DFT results

* monoclinic HfO₂ in P2₁/c, indium incorporated on the hafnium sublattice, charge 0, spin 1/2, about C1 symmetry, nucleus: Hf with 7 O at 2.05 to 2.25 Å, 2.11 Å from the atom with the most spin: r2SCAN on HSE06 geometries (remark: a lower, rearranged state exists; the isotropic part lacks core polarization) isotropic ¹⁷⁷Hf hyperfine coupling a -15.7 MHz, axial ¹⁷⁷Hf hyperfine coupling b (A∥ = a + 2b) -0.56 MHz